Mo₃SeS₅, ultrathin sheet by PBE (remark: doubtful: the cell and its end members may not have kept one structure) → alloy formation energy referenced to the corresponding MoSe₂ and MoS₂ sheets -0.089 meV/atom
MoSeS, sheet by PBE (remark: doubtful: the cell and its end members may not have kept one structure) → alloy formation energy referenced to the corresponding MoSe₂ and MoS₂ sheets -1.402 meV/atom